| compound | case | functional | remark | result |
|---|---|---|---|---|
| amorphous In-Zn oxide (In:Zn = 1:2) | O atom (neighbours Zn at 1.97 Å (which has 4 O), In at 2.10 Å (6 O), In at 2.14 Å (5 O), In at 2.40 Å (6 O)), defect-free, quenched sample 1, 1 eV broadening, energy scale calibrated to ZnO's measured peak | LAK with a full core hole on r2SCAN geometries | such values missed their lab check; a learned potential made the glass | onset of the O K-edge absorption (where the cross-section reaches 0.25 Mb) 531.73 eV; centroid of the O K-edge absorption (over 528 to 548 eV) 538.45 eV; peak energy of the O K-edge absorption (1st of 3 peaks) 533.4 eV; peak energy of the O K-edge absorption (2nd of 3 peaks) 537.2 eV; peak energy of the O K-edge absorption (3rd of 3 peaks) 544.0 eV |
| In2O3 (amorphous) | O atom (neighbours In at 2.06 Å (which has 5 O), In at 2.12 Å (6 O), In at 2.35 Å (6 O)), pristine, quenched model 5, 1 eV broadening, energies calibrated against the measured ZnO peak | r2SCAN with half a core hole | such values missed their lab check; a learned potential made the glass | onset of the O K-edge absorption (where the cross-section reaches 0.25 Mb) 530.36 eV; centroid of the O K-edge absorption (over 528 to 548 eV) 538.36 eV; peak energy of the O K-edge absorption (1st of 3 peaks) 532.3 eV; peak energy of the O K-edge absorption (2nd of 3 peaks) 535.5 eV; peak energy of the O K-edge absorption (3rd of 3 peaks) 538.9 eV |
| amorphous indium gallium zinc oxide with an atomic ratio of In:Ga:Zn = 5:1:6 | random O atom, undefected | LAK with a full core hole on r2SCAN geometries | such values missed their lab check; a learned potential made the glass | onset of the O K-edge absorption (where the cross-section reaches 0.25 Mb, with 1 eV broadening, calibrated to ZnO's measured peak, mean over the 10 sites where it's bonded to 3 In and 1 Zn) 531.57 eV; onset of the O K-edge absorption (where the cross-section reaches 0.25 Mb, with 1 eV broadening, calibrated to ZnO's measured peak, mean over the 3 sites where it's bonded to 4 In) 531.42 eV; onset of the O K-edge absorption (where the cross-section reaches 0.25 Mb, with 1 eV broadening, calibrated to ZnO's measured peak, mean over the 5 sites where it's bonded to 1 In, 1 Ga and 2 Zn) 532.17 eV; onset of the O K-edge absorption (where the cross-section reaches 0.25 Mb, with 1 eV broadening, calibrated to ZnO's measured peak, mean over the 3 sites where it's bonded to 1 In and 2 Zn) 531.46 eV; onset of the O K-edge absorption (where the cross-section reaches 0.25 Mb, with 1 eV broadening, calibrated to ZnO's measured peak, mean over the 7 sites where it's bonded to 1 In and 3 Zn) 531.79 eV; onset of the O K-edge absorption (where the cross-section reaches 0.25 Mb, with 1 eV broadening, calibrated to ZnO's measured peak, mean over the 3 sites where it's bonded to 4 Zn) 532.01 eV |
| amorphous In-Ga mixed oxide with a molar In-to-Ga ratio of 1:2 | O atom (neighbours Ga at 1.87 Å (which has 4 O), In at 2.08 Å (5 O), In at 2.11 Å (5 O)), pristine, quenched model 8, 1 eV broadening, energies calibrated against the measured ZnO peak | LAK with a full core hole on r2SCAN geometries | such values missed their lab check; a learned potential made the glass | onset of the O K-edge absorption (where the cross-section reaches 0.25 Mb) 531.96 eV; centroid of the O K-edge absorption (over 528 to 548 eV) 538.36 eV; peak energy of the O K-edge absorption (1st of 5 peaks) 533.3 eV; peak energy of the O K-edge absorption (2nd of 5 peaks) 534.5 eV; peak energy of the O K-edge absorption (3rd of 5 peaks) 537.7 eV; peak energy of the O K-edge absorption (4th of 5 peaks) 539.5 eV |